[PET-OMat-S+D3(BJ) (machine-learned potential)] Li4ZnCd3As4 (P-43m), neutral Li vacancy (4-fold site), 24-atom cell, from the pure elements: formation energy = 1.8 eV